compound & space group & system & functional & remark & net spin moment of the cell [μB] & largest spin moment on one atom [μB] \\
\hline
In₂Ga₂Se₃Te & P3m1 & Bi on the Te site, 1 in 4 & PBE+D4 & doubtful: the moment doesn't fit the electron count, so bands are partly filled on this k-mesh & 0.666 & 0.359 \\